First-principles data

With DFT (PBEsol), we obtain for In3AlO6 (space group R3, rhombohedral) (+1% biaxial strain in the (11-20) plane) (remark: doubtful) a hole conductivity effective mass (directional harmonic mean) of 2.363 m_e.
Calculations on MgSiSb2 (space group I-42d, tetragonal) with DFT (PBE) yield a ΔHf of -0.04 eV per atom.
Calculations on Cd4S2SeTe (space group R3m, rhombohedral) (-1% biaxial strain in the (0001) plane) with Stillinger-Weber (force field) yield an E_strain of 1.844 meV atom⁻¹ and an average in-plane stress (tensile positive) of -1.107 GPa.
With HSE06@PBE, we obtain for Cd4Sn2SiGeO12 (space group R-3, rhombohedral) a theoretical energy gap of 2.46 eV.
Calculations on MoSeTe (space group P-6m2) (-4.5% biaxial strain in the (0001) plane, other dimensions held) with r²SCAN+D3(BJ) yield a frequency of the lowest Γ-point optical mode (negative values denote imaginary frequencies) of 31.02 cm-1.
Calculations on Al5P3As2 (space group R3m, rhombohedral) with SevenNet-l3i5 (machine-learned potential) yield an elastic stiffness constant C44 of 31.89 GPa.
With DFT (PBEsol), we obtain for Cd3B2Ge3C2 (space group P-6m2, hexagonal) a ρ_calc of 6.524 g/cm^3, a mean distance to the closest neighbouring atom of 2.189 Å, a lattice parameter a of 3.588 Å, a cell parameter along the c axis of 13.71 Å and a first-shell ⟨d⟩ at the Cd site of 2.438 Å.
With DFT (PBE), we obtain for W2MoSi6 (space group C2/m) an atomic volume of 13.6 A^3/atom.